Simulation summary

Σ33(225) STGB with tilt axis [1-10] in face-centred cubic Ir by DFT (r2SCAN) (remark: not checked against measurements) -> work of separation of the interface 4.95 J/m²
(42-61) twin grain boundary in WC-structured WC by RPBE (remark: not checked against measurements; a lower structure may exist; may not be converged) -> work of separation of the interface 3.47 J/m²
Σ37 (750)[001] symmetric tilt grain boundary in bcc W by DFT (PBEsol) (remark: not checked against measurements) -> work of separation of the interface 5.53 J/m²
Σ17 (410) symmetric tilt GB about [001] in CsCl-type RhAl by DFT (PBEsol) (remark: not checked against measurements) -> work of separation of the interface 3.91 J/m²